First-principles data

Formula & System & Functional & Remark & Shift of the vacuum level from the unmodified surface, relative to the potential deep in the slab [eV] \\
\hline
initially clean Si(100)-p(2×2) with buckled dimers after adsorption of 5.1 Br atoms per nm² & cell area 1.18 nm² & HSE06//r²SCAN+rVV10 & r2SCAN+rVV10 missed its lab check on level shifts & 0.47 \\
initially bare amorphous HfO2, after replacing 7.5 O per nm² by 2 Cl each & 1.20 nm² cell & HSE06//r²SCAN+rVV10 & a rebuilt layer, which a real surface needn't reach; one patch of a glass that a learned potential made; the slab may be too thin & 2.10 \\